Calculated properties

DFT-PBEsol run on Fe7Mo6 μ phase, vanadium-on-molybdenum substitution (15-fold site), with 16.7% vanadium (remark: doubtful) finished: density of states within about 0.4 eV of the Fermi energy = 1.216 states/eV per atom, spin polarization ratio near the Fermi energy = -6.93 %, net μ_spin per cell = 2.762 Bohr magnetons, highest spin moment of any atom = 1.044 Bohr magnetons
vdW-DF-C09 run on InGaAl4N6 [Cm], neutral H interstitial, 36-atom cell, from the pure elements (remark: doubtful: it includes the strain energy of another functional's geometry) finished: defect formation enthalpy ΔHf = 2.27 eV